We ran rVV10 on C14H12Cl6Si2 (P-1) (+1.5% biaxial strain in the (001) plane, other dimensions held) and found that its calculated bandgap energy is 3.93 eV.